Calculated properties

| crystal | space group | system | functional | remark | result |
|---|---|---|---|---|---|
| amorphous In-Ga oxide (In:Ga = 2:1) | - | O atom (bonded to 2 In and 2 Ga; 3.86 Å from the defect) at an O vacancy (charge +2; the missing O was bonded to 1 In and 2 Ga; nearest metals Ga at 2.1 Å, Ga at 2.2 Å, In at 2.3 Å, Ga at 3.2 Å and In at 3.5 Å) | HSE06 on r²SCAN geometries | such values missed their lab check; a learned potential made the glass | ¹⁷O NMR quadrupolar coupling parameter C_Q -2.18 MHz |
| a-In-Ga-O (cation ratio In:Ga = 1:5) | - | Ga atom (bonded to 4 O at 1.80 to 1.89 Å), melt-quench model no. 7, without defects | HSE06 on r²SCAN geometries | such values missed their lab check; a learned potential made the glass; the sign means little, as η is near 1 | ⁷¹Ga quadrupolar coupling constant C_Q 17.5 MHz |
| Cl on N's site beside Cl on N's site in free-standing monolayer h-BN | - | - | HSE06 hybrid DFT | such values missed their lab check | transition level ε(+1/0) measured from the VBM -0.08 eV; Fermi-level position of the +1/0 charge-state transition, with the vacuum level as zero -6.65 eV |
| 2H-WS₂ | - | substitutional nitrogen on the sulfur site, 2H polytype, at the measured lattice, charge -1, C3v symmetry, local vibrational mode: the 3rd highest of 3, mostly of atoms other than the defect's N, in a phonon gap | RPBE | its lab check passed, but had no case like this | mode frequency (harmonic) 199 1/cm |
| clean (010) surface of β-Ga₂O₃ | - | intact adsorbed hexafluoroacetylacetone (enol), coverage 0.73 × 10¹⁴ cm⁻² | r²SCAN on r²SCAN+rVV10 geometries | the surface is metastable, as it has a lower form; at best metastable, as a reacted form is lower; a bond of the surface opens | vacuum level with the adsorbate relative to that of the adsorbate-free surface -0.20 eV |
| Ti-substituted Pca2₁ HfO₂, 12.5% of cation sites | - | ε = -2% (biaxial), (111) film, Hf₂₈Ti₄O₆₄ SQS supercell, uniform P reversal along the tetragonal-mediated path | DFT (PBEsol) | the same calculation in r2SCAN+rVV10 missed its lab check; the tetragonal structure is distorted; real films switch at far lower fields | intrinsic coercive field for forward switching, from the steepest slope of the energy path 11.0 MV/cm; Ec,int from the path's maximum slope, backward direction 12.6 MV/cm |
| MoC | P-6m2 | Rh migration by the vacancy mechanism, on C's site, paired with a vacancy of C | PBEsol on r²SCAN geometries | not checked against measurements; the host rearranges differently round the pair and the lone vacancy | solute–vacancy binding energy (positive = attractive) 1.08 eV |
| cubic Y₂O₃ | Ia3̄ | hydrogen at an interstitial site next to hydrogen at an interstitial site, charge -1, spin 1/2, about C3 symmetry, nucleus: O with 4 Y at 2.25 to 2.31 Å and 1 H at 2.53 Å, 2.53 Å from the atom with the most spin, mean of 3 alike | PBEsol on HSE06 geometries | this charge is never the stable one | isotropic ¹⁷O HFCC -9.35 MHz; ¹⁷O dipolar hyperfine coupling T (A∥ = a_iso + 2T) -8.12 MHz; ¹⁷O quadrupolar coupling constant CQ -0.93 MHz; spin-up minus spin-down electron count in the atom's Voronoi cell 0.050 electrons |
| NbAl3 | I4/mmm | D022 structure, in compression along [001], other stresses relaxed | r2SCAN meta-GGA | - | separation of the niobium–aluminum neighbours most extended by the load at 10% applied compressive strain 2.771 Å; separation of the niobium–aluminum neighbours most extended by the load at 12% applied compressive strain 2.795 Å; separation of the niobium–aluminum neighbours most extended by the load at 14% applied compressive strain 2.826 Å; separation of the niobium–aluminum neighbours most extended by the load at 16% applied compressive strain 2.862 Å |
| aqueous cleavage of the Si-O bond of Si(OH)3-OAl(OH)3⁻ (a cluster model of a silicate of Al) by water (helped by H3PO4) | - | 3 additional explicit water molecules, 1 M etchant, associative mechanism | r²SCAN-D4/SMD//B3LYP-D4 | this method missed its lab check; the metal has fewer neighbors than in many solids, so may react far more easily than its film; the metal may hold too few waters; forms with a further bridge, which can be much lower, were left out | maximum Gibbs energy rise from the reactants or any minimum to a later transition state at 25 °C 68.2 kJ mol⁻¹; log10 of the reaction rate per bond in 1/s from the Eyring equation at 25 °C with 1 M etchant 0.8 |
| Be on W's site in amorphous W39Si23N38 | - | mean over sites | r2SCAN meta-GGA | not checked against measurements; a learned potential made the glass; some hops differ from the host atom's; only 2 sites gave a value; sites were chosen for an easy hop of the host's atom | binding energy of the solute–V_W pair at neighbouring sites (positive = bound) 0.02 eV; relative activation energy for vacancy hopping vs W (barrier difference less binding) -1.18 eV |
| GaN | - | substitutional magnesium on the gallium site next to substitutional zinc on the gallium site, charge -1, spin 1/2, about C1 symmetry, nucleus: Ga with 4 N at 1.93 to 1.95 Å, 3.64 Å from the atom with the most spin | PBEsol on HSE06 geometries | the isotropic part lacks core polarization | isotropic hyperfine parameter a(⁶⁹Ga) -21.9 MHz; axial hyperfine coupling constant b of ⁶⁹Ga (with A∥ = a + 2b) 0.53 MHz |
| Si2N2O | - | recoiling Si atom, sinoite structure, axes c < b < a, bonded to 3 N and 1 O, 200-atom cell at 0 K, kicked about 3° off [100], 59° from pointing at a bonded neighbour, on a line that passes 1.5 Å from the N atom 0.9 Å ahead, one trajectory after a recoil of 51.4 eV | r²SCAN molecular dynamics | - | excess potential energy over the defect-free crystal at t = 3.6 fs 4.09 eV; excess potential energy over the defect-free crystal at t = 4.82 fs 5.50 eV; excess potential energy over the defect-free crystal at t = 7.33 fs 7.61 eV; excess potential energy over the defect-free crystal at t = 11.23 fs 11.40 eV; excess potential energy over the defect-free crystal at t = 16.76 fs 15.66 eV; excess potential energy over the defect-free crystal at t = 24.16 fs 21.81 eV |
| SiO₂(101) (α-cristobalite, single SiOH: 4.9 nm⁻²) | - | O atom (in C5H14OSbSiTe; bonded to C and Sb; accepting an H bond from O) of the adsorbed product of the step O-Sb(OEt)2* + Te(SiMe3)2 → O-Sb(OEt)(Te(SiMe3))* + SiMe3(OEt) (earlier: Sb(OEt)3 binds at O-H and loses OEt as EtOH), coverage 0.61 × 10¹⁴ cm⁻² | HSE06 ΔSCF on r²SCAN+rVV10 geometries | its lab check passed, but had no case like this; the product may have lower forms; less sure, as electrons probably drifted into a level that the hole pulls down | EB(O 1s) (adsorbate-free surface E_vac = 0, calibrated to one experimental line) 537.12 eV; ΔBE(O 1s) vs. the substrate peak -0.84 eV |
| monoclinic (P21/c) Hf0.75Zr0.25O2 with Ge on 6.25% of the cation sites | - | stress-free, one quasi-random Hf23Zr7Ge2O64 cell | DFT (PBEsol) | not checked against measurements | smallest pseudocubic lattice constant 5.090 Å; intermediate pseudocubic lattice constant 5.138 Å; largest pseudocubic lattice parameter 5.302 Å |
| gas-phase dissociation SeH(hmds)⁻ → Se(hmds)⁻ + H | - | hmds: bis(trimethylsilyl)amido | ωB97M-V//ωB97X-D3(BJ) | not checked against measurements | energy of dissociation at 0 K 1.65 eV |
| amorphous 1:3:6 indium-gallium-zinc oxide | - | O atom (bonded to 2 Ga and 2 Zn; 3.71 Å from the defect) at interstitial H (charge +1; as a hydroxyl; nearest metals Ga at 2.4 Å, Ga at 2.5 Å, Zn at 2.6 Å, Zn at 2.7 Å and Ga at 2.9 Å) | r2SCAN meta-GGA | such values missed their lab check; a learned potential made the glass | ¹⁷O NMR quadrupolar coupling parameter C_Q 3.85 MHz; electric field gradient asymmetry parameter 0.49 |
| a-CaMgSi₂O₆ | - | reaction Mg-O + NH3 → Mg-NH2 + H-O of one molecule with one Mg-O bond, at one 1.99 Å bond picked as typical, with the attacked Mg bonded to 5 O, and the leaving O to 1 Si, 1 Mg and 1 Ca at angles of 101° and 114° to the bond, at the transition state | r²SCAN+rVV10 | a learned potential made the glass; other bonds change too; the product is barely a minimum | atoms-in-molecules (AIM) charge on the Mg undergoing attack 1.68 e; q_Bader(leaving O) -1.51 e; Bader charge on the N atom of the molecule -1.54 e; net atomic charge of the transferred H from Bader analysis 0.58 e |
| tetragonal P42/nmc Hf₀.₅Zr₀.₅O₂ co-doped with Y on 3.12% of cation sites and H on 1.56% of anion sites | - | fully relaxed, single Zr₁₆Hf₁₅YO₆₃H SQS | HSE06 on r²SCAN+rVV10 geometries | not checked against measurements | theoretical E_gap (counting any defect levels) 5.7 eV |
| GaAs | - | substitutional tantalum on the gallium site, M_tot = 1 μ_B at q = +1, M_tot = 2 μ_B at q = 0 | HSE06 hybrid DFT | such values missed their lab check | E(q = +1, Req of q = 0) − E(q = +1, Req of q = +1) 0.09 eV; Huang–Rhys factor in charge state +1, starting from the geometry of charge state 0 4.4; effective phonon energy at charge +1, +1/0 configuration coordinate 20 meV; E(q = 0, Req of q = +1) − E(q = 0, Req of q = 0) 0.09 eV; Huang–Rhys factor in charge state 0, starting from the geometry of charge state +1 4.3; effective phonon energy at charge 0, +1/0 configuration coordinate 20 meV |
| alpha-Al2O3 | R-3c | N on O's site next to interstitial Cu, charge +1, spin 1/2, about C1 symmetry, nucleus: N with 4 Al at 1.88 to 2.00 Å and 1 Cu at 1.90 Å, part of the defect, 1.9 Å from the atom with the most spin | DD-PBE0 on HSE06 geometries | - | isotropic hyperfine parameter A_iso of ¹⁴N 14.2 MHz; ¹⁴N dipolar HFCC A_dip (A∥ = A_iso + 2A_dip) 8.11 MHz; ¹⁴N quadrupole coupling constant e²qQ/h 1.72 MHz; spin-up minus spin-down electron count in the atom's Voronoi cell 0.143 electrons |
| GaP | - | substitutional arsenic on the gallium site, M_tot = 0 μ_B at q = 0, M_tot = 1 μ_B at q = -1 | HSE06 hybrid DFT | from an extrapolated curve; such values missed their lab check | E(q = -1, Req of q = 0) − E(q = -1, Req of q = -1) 0.46 eV; Huang–Rhys factor in charge state -1, starting from the geometry of charge state 0 53 |
| thermally activated (plasma-free) ALD of RhAl on RhAl(110) exposing both Al and Rh, half-cycles in the order RhH(PF₃)₄, Al(C₂H₅)₃ | - | doses: 10 Pa for 2 s then 100 Pa for 10 s, with 5 s purges | a mean-field microkinetic model on optB88-vdW//rev-vdW-DF2 (worse than guessing on published processes) | this model missed its lab check; growth from the precursor alone may be false; saturation is unsure, as dense layers rebuild the surface; no growth of RhAl, with solid C favoured; that may be false, as this functional puts deposition too far uphill | net Al growth per cycle at 300 °C 0.0058 atoms/nm²; net Rh growth per cycle at 300 °C 0.00 atoms/nm² |
| aqueous conversion of [Sn(HSO4)(SO4)(OH)(H2O)3] (octahedral, singlet, ligand bound by 2 sulfuryl O, protonated at sulfuryl O) to [Sn(HSO4)2(OH)2(H2O)2] (octahedral, singlet, ligand bound by 2 sulfuryl O, protonated at sulfuryl O ×2) | - | balanced by liquid water; ligand, in any protonation state: sulfate | PBE0-D3(BJ)/SMD//B3LYP-D4 with no outer waters | not checked against measurements | change in standard Gibbs free energy at 25 °C 9.4 kJ mol⁻¹ |
| AlN | - | substitutional scandium on the aluminum site next to a nitrogen interstitial, q = +1, S = 1, approx. Cs point group | DD-PBE0 on HSE06 geometries | such values missed their lab check; not corrected for spin contamination; values under 150 MHz may be the supercell's | spin-spin dipolar zero-field splitting parameter D 21097 MHz; absolute value of the rhombic ZFS parameter E (spin-spin part) 12 MHz |
| amorphous 2:3:1 indium-gallium-zinc oxide | - | Ga atom (bonded to 5 O; 3.28 Å from the defect) at an O vacancy (charge 0; the missing O was bonded to 2 In and 1 Ga; nearest metals Ga at 1.5 Å, In at 2.4 Å, In at 2.5 Å, Zn at 2.9 Å and Ga at 2.9 Å) | LAK on r²SCAN geometries | such values missed their lab check; a learned potential made the glass | ⁷¹Ga quadrupolar coupling constant C_Q 21.6 MHz |
| *MoOCl₃ → *MoCl₃ + *O on Mo(110) predosed with zinc to 14.3 atoms nm⁻² | - | surface cell area 1.12 nm² | harmonic transition-state theory on rev-vdW-DF2 | this method missed its lab check on clean surfaces' barriers; may be too fast, as any rise to the separated fragments isn't counted | decadic logarithm of the forward rate coefficient in s⁻¹ at 200 °C -5.3; decadic logarithm of the forward rate coefficient in s⁻¹ at 300 °C -2.1; decadic logarithm of the forward rate coefficient in s⁻¹ at 400 °C 0.1; reactive sticking coefficient at 300 °C (log10) -5.3 |
| amorphous 10:1:1 indium-gallium-zinc oxide | - | O atom (bonded to 2 In and 1 Zn; 2.78 Å from the defect) at an O vacancy (charge 0; the missing O was bonded to 2 Ga and 1 Zn; nearest metals Ga at 1.5 Å, Ga at 1.7 Å, Zn at 2.1 Å, Ga at 3.2 Å and In at 3.5 Å) | LAK on r²SCAN geometries | such values missed their lab check; a learned potential made the glass; it may ionize in a larger cell | ¹⁷O NMR quadrupolar coupling parameter C_Q 3.00 MHz |
| single C atom inserted into amorphous Ti₃₅Al₁₅N₅₀ | - | in one cell, at the highest saddle of the easiest endless path, with nearby atoms N 1.90, Ti 1.94, Ti 2.15, Ti 2.19 Å away | r2SCAN meta-GGA | a learned potential made the glass | imaginary frequency of C with host atoms frozen, lowest of three modes 172 1/cm; partial-Hessian vibrational frequency (only the C atom displaced, middle of three modes) 395 1/cm; C vibrational frequency (frozen host, highest of three modes) 704 1/cm |
| monoclinic HfO₂(1̄11) hydroxylated to 2.3 bridged and 2.3 terminal OH groups/nm² | - | O atom (in C8H19HfO3; bonded to C and Hf) of the adsorbed product of the step O-Hf(OtBu)3* + H2O → O-Hf(OH)(OtBu)2* + tBuOH (earlier: Hf(OtBu)4 binds at O-H and loses OtBu as tBuOH), coverage 0.76 × 10¹⁴ cm⁻² | PBEsol ΔSCF on r²SCAN+rVV10 geometries | its lab check passed, but had no case like this; the product may have lower forms | EB(O 1s) (adsorbate-free surface E_vac = 0, calibrated to one experimental line) 536.41 eV; ΔBE(O 1s) vs. the substrate peak 1.06 eV |
| WSi₂ | - | [001] step on the (110) surface, C11b structure, unreconstructed, one layer high, from the vicinal (320) surface with terraces 11.3 Å wide | r²SCAN+rVV10 on rescaled PBEsol geometries | such dipoles came out smaller than the few measured ones | step-edge dipole p_step per unit cell along the step (positive if the work function drops) -0.571 D |
| a-Ga-Zn-O (cation ratio Ga:Zn = 2:1) | - | Zn atom (bonded to 3 O; to 4 O without the defect; 2.38 Å from the defect) at an O vacancy (charge 0; the missing O was bonded to 2 Ga and 1 Zn; nearest metals Ga at 1.5 Å, Ga at 1.6 Å, Zn at 2.4 Å, Zn at 3.1 Å and Ga at 3.2 Å) | r2SCAN meta-GGA | not checked against measurements; a learned potential made the glass; with the core hole its sign may differ | initial-state Zn 1s core-level shift (CLS) from the mean Zn binding energy in the defect-free film 0.46 eV; initial-state zinc 1s core-electron binding energy minus that of the same atom without the defect 0.85 eV |